DFT results

Q: What does LDA give for a parallel bilayer of GaSe-type AlTe sliding from AbbA BccB to AbbA CaaC stacking (stacking notation starts at the bottom, capitals mark anions) (remark: not checked against measurements)?
A: The C11 (2D, monolayer) is 62.0 N/m and the C12 (2D, monolayer) is 15.0 N/m.